Simulation summary

| compound | space group | functional | bulk modulus K [GPa] |
|---|---|---|---|
| Fe2WO6 | P42/mnm | r2SCAN+U | 213 |